Calculated properties

Within MACE-MPA-0 (machine-learned potential), GeCO4 in P1, triclinic is found to have a bulk modulus of 49 GPa.